Calculated properties

4H-SiC, Y<sub>Si</sub> center, 4H polytype, quasi-cubic (k) Si site, charge -1, no free-carrier scattering, averaged over directions / PBEsol (partly with r2SCAN force constants) + T-matrix and Boltzmann transport (remark: the same calculation in r2SCAN missed its lab check on dopants that give free carriers; the defect's scattering is probably a little low; from a small supercell, whose images affect the defect strongly) / κ<sub>ph</sub> (T = 300 K, n<sub>def</sub> = 1 × 10¹⁷ cm⁻³): 419 W/m-K / phonon thermal conductivity at room temperature and a defect density of 1 × 10¹⁸ cm⁻³: 384 W/m-K / lattice thermal conductivity κ<sub>l</sub> (300 K, 1e19 defects/cm³): 291 W/m-K / κ<sub>ph</sub> (T = 300 K, N<sub>def</sub> = 1 × 10²⁰ cm⁻³): 149 W/m-K